DFT (r2SCAN) gives CuGd2KS4 [Cmcm] a vibrational Helmholtz free energy at 50 K of 31 meV/atom, a vibrational Helmholtz free energy at 100 K of 27 meV/atom, a vibrational Helmholtz free energy at 200 K of 8 meV/atom, a vibrational Helmholtz free energy at 298 K of -22 meV/atom, a vibrational Helmholtz free energy at 600 K of -157 meV/atom and a vibrational Helmholtz free energy at 1000 K of -395 meV/atom.
HSE06 + SOC gives electrons in Cu3SbS4 [Pmn21] a thermopower S with 1e+18 carriers/cm³ at 600 K of -347 μV/K, a thermopower S with 1e+19 carriers/cm³ at 600 K of -189 μV/K, a thermopower S with 1e+20 carriers/cm³ at 600 K of -125 μV/K and a thermopower S with 1e+21 carriers/cm³ at 600 K of -83 μV/K.
r2SCAN+rVV10 predicts that ScAsS3 [Pnma] (300 K) has a median heat-carrier speed in the least thermally conductive direction of 1.7 km/s and a median relaxation time of heat-carrying phonons along the lowest-κ direction of 40 ps.
DFT (r2SCAN) predicts that MoP [I41md] has a phonon energy at 50% accumulation of the 77 K electrical resistivity of 21 meV.
DFT (r2SCAN) predicts that PdSr2F6 [Cmce] (300 K) has an a-axis lattice thermal conductivity of a single 100 nm grain of 2.2 W m-1 K-1, a single-grain lattice thermal conductivity κl (b axis, 100 nm grain) of 2.5 W m-1 K-1 and a c-axis lattice thermal conductivity of a single 100 nm grain of 2.4 W m-1 K-1.
HSE06 + SOC predicts that electrons in BaZr(AsO4)2 [C2/m] has a thermopower S with 1e+18 carriers/cm³ at 900 K of -665 μV/K, a thermopower S with 1e+19 carriers/cm³ at 900 K of -466 μV/K, a thermopower S with 1e+20 carriers/cm³ at 900 K of -269 μV/K and a thermopower S with 1e+21 carriers/cm³ at 900 K of -86 μV/K.
DFT (r2SCAN) predicts that MgBi2O6 [P42/mnm] (600 K) has a lattice thermal conductivity of 5.9 W m-1 K-1, an isotopically pure κph of 5.9 W m-1 K-1, a lattice thermal conductivity at a grain size of 100 nm of 4.1 W m-1 K-1, a lattice contribution to the thermal diffusivity of 1.9 mm²/s, a heat capacity at constant volume (Cv) of 3.04 MJ/(m³ K) and a heat-capacity-weighted relative anharmonic linewidth (% of phonon frequency) of 3.0.
DFT (r2SCAN) predicts that TiGaSbO6 [P42nm] (300 K) has a median mean free path Λ of thermal energy carriers of 50 nm, a thermal-conductivity-weighted median phonon group velocity of 4.1 km/s and a median relaxation time of heat-carrying phonons of 12 ps.
DFT (r2SCAN) predicts that BaAl2SiS6 [P1] has a mass-specific isochoric heat capacity at 298 K of 0.513 J g⁻¹ K⁻¹.
DFT (r2SCAN) predicts that LuScO3 [P63cm] (at 300 K) has a phonon frequency below which 50% of the heat is carried for a grain size of 100 nm of 79 cm⁻¹ and a phonon frequency below which 90% of the heat is carried for a grain size of 100 nm of 240 cm⁻¹.
DFT (r2SCAN) gives MgSeO4 [Cmcm] an rms displacement of Mg along the a axis at 298 K of 0.090 angstrom, an RMS atomic displacement (Mg, b axis, 298 K) of 0.083 angstrom, a square root of the c-axis mean-square displacement (MSD) of Mg at 298 K of 0.081 angstrom, an rms displacement of Se along the a axis at 298 K of 0.063 angstrom, an RMS atomic displacement (Se, b axis, 298 K) of 0.068 angstrom and a square root of the c-axis mean-square displacement (MSD) of Se at 298 K of 0.078 angstrom.
DFT (r2SCAN) gives Sc2AsTe [P63/mmc] a ħω_p,a of 3.9 eV and an ωp (E ∥ c) of 1.1 eV.